formula  space group  case  method  result
Zn5S3SeTe  Imm2, #44  -  PBEsol  cell volume per atom 21.4 Å³/atom
Ga2AlAs3  P3m1  +2.4% biaxial strain in the (0001) plane, other dimensions held  GFN1-xTB (tight binding)  strain energy Es 11.02 meV per atom; average in-plane stress (tensile positive) 2.968 GPa
Hf2S2SeTe  P3m1, #156  ε_biax = -1.2% in the (0001) plane  PBE+D3(BJ)  cell volume per atom 23.4 Å³/atom
AlB7N8  P-6m2  at 1.5 GPa  PBE+D3(BJ)  volumetric change -4.593 %